Computed values

crystal; system; functional; remark; ¹⁷O QCC (C_Q) [MHz]
amorphous InGaZnO₄ quenched at 3 K/ps; "O atom (bonded to 2 Ga and 1 Zn; 3.70 Å from the defect) at interstitial H (charge +1; as a hydroxyl; nearest metals Ga at 2.4 Å, In at 2.6 Å, Zn at 2.7 Å, Zn at 2.7 Å and Ga at 2.9 Å)"; LAK on r2SCAN geometries; "such values missed their lab check; a learned potential made the glass"; 5.48